Simulation summary

r2SCAN+D3(BJ) predicts that Hf$_{2}$Nb$_{2}$S$_{7}$Te (Pm, #6) has a calculated band gap of 0.00 eV.

HISS predicts that NiCo2Ir2ZnGa2 (P4mm) has a magnetic moment of 0.48 μB per atom.

PET-OMat-S (machine-learned potential) gives Mn$_{2}$PdCu$_{3}$Fe$_{6}$ (P4/mmm, #123) a bulk modulus of 146 GPa.

MACE-MPA-0 (machine-learned potential) predicts that SnCd$_{2}$Pb$_{2}$Se$_{5}$ (C2/m, #12) (remark: without LO-TO splitting) has a highest zone-center phonon of 146 cm⁻¹.

r²SCAN predicts that CoLaSiP (P4/nmm, #129) has a volume of 19.0 Å³ per atom.

HSE03 gives Ir2B3 (P63/mmc) an elastic constant C33 of 852.1 GPa, an elastic constant C44 of 130.6 GPa, a Poisson's ratio (Hill average) of 0.329, a longitudinal speed of sound in a polycrystal of 5.860 km/s, a transverse speed of sound in a polycrystal of 2.957 km/s and an elastic Debye temperature of 457.6 K.

r²SCAN gives In$_{2}$NiAg (P3m1, #156) (at 16 GPa) a volume of 16.5 Å³ per atom.

vdW-DF2 gives CrLi$_{3}$H$_{6}$ (C2/m, #12) (remark: doubtful) an electron effective mass of 1.55 electron masses.

HSE06 predicts that Al (aluminium) (Im$\bar{3}$m, #229) (at 5 GPa) has a calculated band gap of 0.00 eV. Measurements on Al (Fm-3m) at ambient pressure find a band gap of 0 eV (a metal, no gap).

EAM (force field) predicts that hcp Fe (P63/mmc) (+3% uniaxial strain along [1-100]) has an energy relative to the unstrained cell of 1.772 meV/atom and a uniaxial stress, positive in tension of 1.895 GPa.

LDA predicts that In$_{2}$NP (Cm, #8) has a volume of 19.8 Å³ per atom.

PBEsol gives GaPd$_{2}$Mn (I4/mmm, #139) a lattice constant a of 3.954 Å, a lattice constant c of 7.193 Å, a density of 9.966 g/cm³ and a mean distance to the nearest neighbour of 2.673 Å.